compound	space group	functional	result
Mn1 Rh3 Zn4	P4/mmm	r2SCAN	CIE 1976 lightness 78; color coordinate a* 1; CIELAB b* 1; C*ab 1
Ni4 Sc1 Sn6	I4̄2m	r2SCAN	atomic volume 19 Å³/atom
Mo1 Pt2	Cmcm	r2SCAN	ΔHf -0.4 eV/atom
L12 Mn₃Rh	Pm3̄m	r2SCAN	absorptive part of the interband relative permittivity at 0.5 eV 18; absorptive part of the interband relative permittivity at 0.75 eV 21; absorptive part of the interband relative permittivity at 1 eV 26; absorptive part of the interband relative permittivity at 1.25 eV 30; absorptive part of the interband relative permittivity at 1.5 eV 45; absorptive part of the interband relative permittivity at 2 eV 28